DFT results

A surface Al atom (bonded to 8 Ni and 6 Al; 2.1 Å below the surface's top heavy atom; one of 8 alike) of bare NiAl(110) was studied in r²SCAN+rVV10, where its shortest bond length Al-Ni equals 2.38 Å, its longest bond length Al-Ni equals 2.47 Å, its shortest bond length Al-Al equals 2.85 Å and its longest bond length Al-Al equals 2.91 Å.
the reaction Al(C2H5)(Cp)* → Al(C2H5)* + (Cp)* on Al-terminated Al3Ti(110) was studied in r²SCAN+rVV10//rev-vdW-DF2 (remark: the same calculation in rev-vdW-DF2 missed its lab check; the saddle has no imaginary mode on a rigid slab), where its activation barrier from the adsorbed reactant equals 0.20 eV.
An O atom (bonded to 2 In and 1 Ga at 1.82 to 2.21 Å) in amorphous InGaZnO$_4$ generated with a cooling rate of 270 K/ps (pristine structure from quench run 7) was studied in HSE06 on r²SCAN geometries (remark: such values missed their lab check; a learned potential made the glass), where its quadrupole coupling C_Q of ¹⁷O equals 4.04 MHz.
the polar dissociation of an isolated Al(SH)$_3$ molecule to Al(SH)$_2$⁺ and SH⁻ by electron impact was studied in CCSD(T)//ωB97X-D3(BJ) (remark: not checked against measurements), where its thermochemical threshold energy at 0 K equals 8.89 eV.
An O atom (bonded to 1 Ga and 2 Zn; 3.38 Å from the defect) at an O vacancy holding two H (charge 0; as two H on metals; the missing O was bonded to 2 Ga and 1 Zn; nearest metals Ga at 1.9 Å, Zn at 1.9 Å, Ga at 2.2 Å, Ga at 2.8 Å and In at 3.6 Å) in a-In–Ga–Zn–O with cation ratio In:Ga:Zn = 2:1:1 was studied in r2SCAN (remark: such values missed their lab check; a learned potential made the glass; includes a lasting rearrangement of the glass), where its quadrupole coupling C_Q of ¹⁷O equals 4.84 MHz and its field-gradient asymmetry η equals 0.17.
Within r²SCAN+rVV10, a free-standing (111) slab of polar orthorhombic (Pca21) HfO$_2$ with 5 cation layers (c-axis polarization, 2 H$_2$O added to each side of the slab, in-plane cell area 45 Å²) (remark: not checked against measurements) is found to have an effective coordination number in cation layer 1 (counted from the polarization's positive face) of 6.0, an effective coordination number in cation layer 2 (counted from the polarization's positive face) of 6.4, an effective coordination number in cation layer 3 (counted from the polarization's positive face) of 6.5, an effective coordination number in cation layer 4 (counted from the polarization's positive face) of 6.6 and an effective coordination number in cation layer 5 (counted from the polarization's positive face) of 6.3.
the 180° domain wall on the (21$\bar{3}$0) plane in wurtzite Al$_{0.333}$Ga$_{0.667}$N (kinked IDB*, kink spacing 2½ cells, migrating by kink motion, single random configuration of 216 sites) was studied in r²SCAN on r²SCAN+rVV10 geometries (remark: not checked against measurements), where its wall energy equals 354 mJ/m².
the gas-phase dissociation MoEtCl3⁻ → MoCl3 + C2H5⁻ was studied in ωB97M-V//ωB97X-D3(BJ) (remark: not checked against measurements), where its dissociation energy at 0 K equals 4.77 eV.
adsorbed H$_2$ on Ru(0001) with preadsorbed H at 13.8 atoms/nm² (supercell area of 1.02 nm²) was studied in RPBE//rev-vdW-DF2 (remark: the same calculation in rev-vdW-DF2 missed its lab check on clean surfaces), where its adsorption energy (negative if bound) equals 0.04 eV.
Within r²SCAN ΔSCF on r²SCAN+rVV10 geometries, a Cl atom (in Cl3Hf; bonded to Hf, and to Zr of the surface; Cl-Hf 2.52 Å, Cl-surface Zr 2.73 Å) of the adsorbed product of the step HfCl4 → HfCl3* + Cl* on bare monoclinic ZrO2(-111) (coverage 0.75 per nm²) (remark: its lab check passed, but had no case like this; the product may have lower forms) is found to have a core-level Cl 2p3/2 binding energy (from the vacuum level of the adsorbate-free surface, calibrated to one measured line) of 203.75 eV.
A Ga atom (bonded to 5 O at 1.81 to 2.30 Å) (the lower in coupling of 2 such) in glassy Ga$_2$O$_3$ (pristine structure from quench run 1) was studied in r²SCAN with semicore states (remark: such values missed their lab check; a learned potential made the glass), where its quadrupole coupling C_Q of ⁷¹Ga equals -26.1 MHz.
Within LAK + Boltzmann transport with a constant relaxation time, tetragonal BaAg$_2$Sn$_2$ in I4/mmm, tetragonal (r2SCAN lattice parameters and atomic positions) (remark: the same calculation in r2SCAN missed its lab check on Hall coefficients for a constant mean free path) is found to have an ordinary weak-field Hall coefficient at 295 K (negative if electron-like) (field along a) of 1.79 ×10⁻¹⁰ m³/C, an ordinary weak-field Hall coefficient at 295 K (negative if electron-like) (field along c) of -0.125 ×10⁻¹⁰ m³/C and an ordinary weak-field Hall coefficient at 295 K (negative if electron-like) (averaged over directions) of 1.15 ×10⁻¹⁰ m³/C.
an isolated pair of neutral Rh and Bi atoms (lowest electronic state found, classical scattering by the repulsive part of the potential, by centre-of-mass energy) was studied in scalar-relativistic Hartree-Fock (remark: not checked against measurements), where its momentum-transfer cross section (at 100 eV) equals 5.88 Å², its momentum-transfer cross section (at 300 eV) equals 3.83 Å², its momentum-transfer cross section (at 1000 eV) equals 2.19 Å² and its momentum-transfer cross section (at 3000 eV) equals 1.22 Å².
Within r²SCAN+rVV10, AlCl3 adsorbed on zinc-blende ZnS(110), with one H2S for each top Zn, a third of them split into SH and H (coverage 0.82 per nm², intact) (remark: not checked against measurements) is found to have an adsorption energy (against half a free Al2Cl6 molecule) of -0.90 eV.
Within r2SCAN, vacancy-mediated Co diffusion in cubic niobium(IV) carbide (NbC) in Fm$\bar{3}$m, cubic (substituting for Nb, as a complex with a vacant Nb site) is found to have a Bader charge of Co (at the transition state) of 0.63 e, a magnetic moment of Co (at the transition state) of 1.52 μB, a relaxation volume (at the transition state) of 2.1 Å³ and a shortest Co-C distance (at the transition state) of 1.94 Å.
Within r²SCAN+rVV10, a 4-layer stack of MoSe2 in AbA BcB CbC BaB stacking (sites lettered from the bottom, anions in capitals) is found to have a spacing between the facing atomic planes of layers 1 and 2 (from the bottom) of 3.254 Å, a spacing between the facing atomic planes of layers 2 and 3 (from the bottom) of 3.249 Å and a spacing between the facing atomic planes of layers 3 and 4 (from the bottom) of 3.255 Å.